DFT results

1. Hacac on Ir(211), Hacac: acetylacetone (enol): rev-vdW-DF2 shortest bond from adsorbate C to surface Ir 2.17 Å, shortest bond from adsorbate O to surface Ir 2.08 Å, longest C-C bond length within the adsorbate 1.50 Å, C-O bond length within the adsorbate 1.35 Å